optB86b-vdW on r2SCAN geometries predicts that Al-site Zr ($\mathrm{Zr_{Al}}$) in Ru$_{2}$Al$_{3}$ in I4/mmm (energetically preferred site among the inequivalent ones) (remark: not checked against measurements) has a Zr impurity formation energy, referenced to bulk Zr and bulk Al of -0.16 eV.
DFT (r2SCAN) predicts that HfO$_{2}$:Y,Mo (6.25 and 3.12 cat%, respectively) in the monoclinic P21/c phase (0 GPa, Hf$_{29}$Y$_{2}$MoO$_{64}$ quasirandom supercell, single configuration) (remark: not checked against measurements) has a shortest lattice parameter of the pseudocubic cell of 5.127 Å, a second-longest pseudocubic lattice parameter of 5.194 Å and a largest of the three pseudocubic cell lengths of 5.310 Å.
DD-PBE0 on HSE06 geometries predicts that an interstitial Ni atom ($\mathrm{Ni_{i}}$) in α-alumina (charge +2, spin 1, about S6 symmetry, nucleus: Al with 6 O at 1.81 to 2.08 Å, 2.83 Å from the atom with the most spin, mean of 6 alike) (remark: the isotropic part lacks core polarization) has an isotropic hyperfine parameter a for ²⁷Al of -0.96 MHz and a ²⁷Al anisotropic hyperfine constant b (A∥ = a + 2b) of 0.78 MHz.
DFT (r2SCAN) gives an added Pt atom in molybdenum monocarbide (MoC) in P$\bar{6}$m2 (occupying a C site after displacing its C atom) a Bader charge on Pt of -0.63 e, a Pt site moment, m(Pt) of 0 Bohr magnetons, an Ω$_{rel}$ of 21.2 Å³, a closest Pt-C contact of 2.01 Å and a closest Pt-Mo contact of 2.36 Å.
hybrid DFT (HSE06) gives Au at a substitutional site ($\mathrm{Au_{C}}$) in carbon (C) in Fd$\bar{3}$m (charge 0, spin 3/2, about Td symmetry, nucleus: C with 4 C at 1.49 to 1.56 Å, 2.59 Å from the atom with the most spin, mean of 12 alike) a ¹³C hyperfine A-tensor eigenvalue closest to zero of -3.01 MHz, a middle principal component of the carbon-13 HFC tensor (ordered by magnitude) of -4.13 MHz, a largest-magnitude principal value of the ¹³C hyperfine tensor of -5.06 MHz and a core-polarization correction to the ¹³C Fermi-contact hyperfine coupling of 0.46 MHz.
RPBE on r2SCAN+rVV10 geometries gives Zr adatom on free-standing 1L 1H-WS$_{2}$ with one top-face S atom exchanged for O (remark: the same calculation in r2SCAN+rVV10 missed its lab check) a relative energy of the permeation transition state (reference: isolated atom) of 1.27 eV and an energy relative to an adatom on the pristine sheet at the transition state for passing through of 3.03 eV.
optB88-vdW//rev-vdW-DF2 gives the surface step SiI$_{3}$CH$_{3}$* → CH$_{3}$* + SiI$_{3}$* on silicon/titanium-terminated C54-TiSi$_{2}$(131), cell axes a < b < c (remark: the same calculation in rev-vdW-DF2 missed its lab check; an adsorbate has partly split; it probably has a faster way to split; only an estimate, as no saddle converged) an intrinsic activation energy of the surface step, from the adsorbed reactant of 0.66 eV.
RPBE//rev-vdW-DF2 predicts that loss of one H atom from adsorbed CH$_{3}$C(CH$_{2}$)CH$_{3}$ to the surface, forming CH$_{3}$C(CH$_{2}$)CH$_{2}$* and H*, on Al-terminated Ni$_{2}$Al$_{3}$(10$\bar{1}$1) (remark: not checked against measurements) has a reaction energy for separately adsorbed reactants and products of -0.05 eV.